{"compound": "Mn2NiSn3", "space_group": "Cmmm", "method": "PBEsol+DMFT", "largest long-lived d-shell local moment in the paramagnetic state [μ_B]": 2.880, "max. d-shell μ_inst [μ_B]": 3.191}
{"compound": "HfRuRhIn", "space_group": "F-43m", "method": "PBEsol+DMFT", "largest long-lived d-shell local moment in the paramagnetic state [μ_B]": 0.063, "max. d-shell μ_inst [μ_B]": 1.434, "mass enhancement m*/m": 1.115}
{"compound": "Fe2Au3Ge", "space_group": "P63/mmc", "method": "PBEsol+DMFT", "largest long-lived d-shell local moment in the paramagnetic state [μ_B]": 2.864, "max. d-shell μ_inst [μ_B]": 2.925}
{"compound": "cesium manganese triiodide (CsMnI3)", "space_group": "Pm-3m", "method": "PBEsol+DMFT", "largest long-lived d-shell local moment in the paramagnetic state [μ_B]": 4.862, "max. d-shell μ_inst [μ_B]": 4.876}